First-principles data

[r2SCAN+rVV10] free-standing (101) slab of polar orthorhombic (Pca21) HfO2 with 8 cation layers, bulk P along [001], H2O surface density of 4 per 36 Å² on each of the two faces (remark: not checked against measurements; it may have no barrier to the lower form; only metastable): layer-resolved ECoN, cation layer 7 from the positive (P+) polar surface = 6.7, layer-resolved ECoN, cation layer 8 from the positive (P+) polar surface = 6.5